Simulation summary

[r2SCAN] orthorhombic LaRhO3: effective longitudinal optical phonon frequency = 42 meV